Computed values

monoclinic RhTlLi2O4 (space group #10)
functional: N12
electron effective mass: 0.79 mₑ

orthorhombic AuK2As (space group #63)
functional: r2SCAN
electron effective mass: 0.32 mₑ

LiZn2GaO4 (space group I-42m)
functional: r2SCAN
electron effective mass: 0.30 mₑ

Pb3MoO6 (space group R-3)
functional: HSE12s
electron effective mass: 0.50 mₑ

orthorhombic SnBaLi2Te2Se2 (space group #42)
functional: r2SCAN
electron effective mass: 0.40 mₑ

Tl3Ga3SSe5 (space group Cm)
functional: r2SCAN+D3(BJ)
electron effective mass: 0.10 mₑ

tetragonal Li3PSe4 (space group #121)
functional: PBEsol
electron effective mass: 1.07 mₑ

tetragonal RbCsBr2F2 (space group #107)
functional: optPBE-vdW
electron effective mass: 1.34 mₑ

Cs3Li3Bi2 (space group R-3m)
functional: PBEsol
electron effective mass: 0.15 mₑ

BaZrSiO5 (space group C2/c)
functional: HSE06
electron effective mass: 1.06 mₑ

tetragonal Zn4CdS4Se (space group #119)
functional: r2SCAN
electron effective mass: 0.17 mₑ

monoclinic CdMg2Ba3O6 (space group #5)
functional: r2SCAN
electron effective mass: 0.47 mₑ

cubic HgMnIn2F6 (space group #225)
functional: PBEsol
remark: doubtful
electron effective mass: 1.12 mₑ

orthorhombic BiLi2Cs (space group #59)
functional: r2SCAN
electron effective mass: 0.18 mₑ

monoclinic Mg4CdS2Te3 (space group #8)
functional: r2SCAN
electron effective mass: 0.23 mₑ

rhombohedral ordered Sr0.25Ca0.75S (space group #166)
functional: LDA
electron effective mass: 0.37 mₑ